DFT-r2SCAN gives Ca2 O6 Sc1 V1 (space group P21/c) a density of states effective mass for electrons of 2.6 m_e, an effective density of states in the conduction band at room temperature of 1.1e+20 cm⁻³, a gap to the next-higher conduction band of 0.00 eV, an effective mass of holes of 4.8 m_e, an effective hole mass for density of states calculations of 11 m_e and a Nv at room temperature of 8.7e+20 cm⁻³.
r2SCAN+rVV10 predicts that RbNa2LaBr6 (space group R3) has a density of states effective mass for electrons of 44 m_e, an effective density of states in the conduction band at room temperature of 7.3e+21 cm⁻³, a gap to the next-higher conduction band of 0.04 eV, an effective mass of holes of 7.5 m_e, an effective hole mass for density of states calculations of 15 m_e and a Nv at room temperature of 1.5e+21 cm⁻³.
DFT-r2SCAN predicts that Bi1 Mg2 O6 P1 (space group Cmcm) has a density of states effective mass for electrons of 2.3 m_e, an effective density of states in the conduction band at room temperature of 9e+19 cm⁻³, a gap to the next-higher conduction band of 0.96 eV, an effective mass of holes of 2.3 m_e, an effective hole mass for density of states calculations of 8.9 m_e and a Nv at room temperature of 6.6e+20 cm⁻³.
r2SCAN+rVV10 gives Ir1 Pd1 Se6 (space group P-1) a density of states effective mass for electrons of 3.6 m_e, an effective density of states in the conduction band at room temperature of 1.7e+20 cm⁻³, a separation between the lowest conduction band and the next one of the same spin of 0.82 eV, an effective mass of holes of 1.8 m_e, an effective hole mass for density of states calculations of 2.8 m_e and a Nv at room temperature of 1.2e+20 cm⁻³.
r2SCAN+rVV10 gives S3 Tl1 U1 (space group Pm-3m) a density of states effective mass for electrons of 7.9 m_e, an effective density of states in the conduction band at room temperature of 5.6e+20 cm⁻³, a separation between the lowest conduction band and the next one of the same spin of 0.00 eV, an effective mass of holes of 0.62 m_e, an effective hole mass for density of states calculations of 4.3 m_e and a Nv at room temperature of 2.3e+20 cm⁻³.
DFT-r2SCAN predicts that Ir1 K1 S2 (space group R-3m) has a density of states effective mass for electrons of 1.6 m_e, an effective density of states in the conduction band at room temperature of 5.2e+19 cm⁻³, a gap to the next-higher conduction band of 0.89 eV, an effective mass of holes of 1.0 m_e, an effective hole mass for density of states calculations of 4.4 m_e and a Nv at room temperature of 2.3e+20 cm⁻³.
DFT-r2SCAN gives LaMgGeF (space group P4/nmm) a density of states effective mass for electrons of 0.42 m_e, an effective density of states in the conduction band at room temperature of 6.8e+18 cm⁻³, a gap to the next-higher conduction band of 0.35 eV, an effective mass of holes of 0.41 m_e, an effective hole mass for density of states calculations of 1.5 m_e and a Nv at room temperature of 4.4e+19 cm⁻³.
DFT-r2SCAN predicts that K2 O3 Rh1 (space group P63/mcm) has a density of states effective mass for electrons of 21 m_e, an effective density of states in the conduction band at room temperature of 2.5e+21 cm⁻³, a separation between the lowest conduction band and the next one of the same spin of 0.00 eV, an effective mass of holes of 7.7 m_e, an effective hole mass for density of states calculations of 24 m_e and a Nv at room temperature of 3e+21 cm⁻³.
DFT-r2SCAN gives Ni2 S3 Tl1 (space group R-3m) a density of states effective mass for electrons of 1.1 m_e, an effective density of states in the conduction band at room temperature of 2.9e+19 cm⁻³, a gap to the next-higher conduction band of 0.22 eV, an effective mass of holes of 2.2 m_e, an effective hole mass for density of states calculations of 11 m_e and a Nv at room temperature of 8.6e+20 cm⁻³.
r2SCAN+U predicts that LaNbVO6 (space group C2) has a density of states effective mass for electrons of 16 m_e, an effective density of states in the conduction band at room temperature of 1.6e+21 cm⁻³, a separation between the lowest conduction band and the next one of the same spin of 0.02 eV, an opposite-spin CB edge relative to the overall CB minimum of 0.66 eV, an effective mass of holes of 11 m_e and an effective hole mass for density of states calculations of 14 m_e.
DFT-r2SCAN predicts that Li4Tm3YS8 (space group R-3m) has a density of states effective mass for electrons of 1.0 m_e, an effective density of states in the conduction band at room temperature of 2.6e+19 cm⁻³, a gap to the next-higher conduction band of 0.00 eV, an effective mass of holes of 0.96 m_e, an effective hole mass for density of states calculations of 2.8 m_e and a Nv at room temperature of 1.2e+20 cm⁻³.
r2SCAN+rVV10 gives In2GeSe (space group I-42d) a density of states effective mass for electrons of 0.022 m_e, an effective density of states in the conduction band at room temperature of 8.2e+16 cm⁻³, a gap to the next-higher conduction band of 1.52 eV, an effective mass of holes of 0.61 m_e, an effective hole mass for density of states calculations of 3.3 m_e and a Nv at room temperature of 1.5e+20 cm⁻³.
DFT-r2SCAN gives Ag1 Cl2 Li1 (space group P-4m2) a density of states effective mass for electrons of 0.44 m_e, an effective density of states in the conduction band at room temperature of 7.3e+18 cm⁻³, a gap to the next-higher conduction band of 2.77 eV, an effective mass of holes of 3.5 m_e, an effective hole mass for density of states calculations of 5.3 m_e and a Nv at room temperature of 3.1e+20 cm⁻³.
DFT-r2SCAN predicts that F7 Pt1 Y1 (space group P21/c) has a density of states effective mass for electrons of 9.1 m_e, an effective density of states in the conduction band at room temperature of 6.9e+20 cm⁻³, a gap to the next-higher conduction band of 0.00 eV, an effective mass of holes of 8.2 m_e, an effective hole mass for density of states calculations of 14 m_e and a Nv at room temperature of 1.3e+21 cm⁻³.
r2SCAN+rVV10 gives Br3 I1 Na1 (space group P-1) a density of states effective mass for electrons of 7.8 m_e, an effective density of states in the conduction band at room temperature of 5.5e+20 cm⁻³, a gap to the next-higher conduction band of 0.05 eV, an effective mass of holes of 1.1 m_e, an effective hole mass for density of states calculations of 2.3 m_e and a Nv at room temperature of 8.6e+19 cm⁻³.
r2SCAN+rVV10 predicts that Ca2 Ce1 Cl8 (space group C2/m) has a density of states effective mass for electrons of 39 m_e, an effective density of states in the conduction band at room temperature of 6e+21 cm⁻³, a gap to the next-higher conduction band of 0.10 eV, an effective mass of holes of 4.2 m_e, an effective hole mass for density of states calculations of 5.6 m_e and a Nv at room temperature of 3.3e+20 cm⁻³.